WSe2, free-standing 2D crystal, uniaxial strain of +3% in the sheet plane, transverse to the shortest primitive vector by PBEsol => resulting in-plane strain in the transverse direction -0.617 %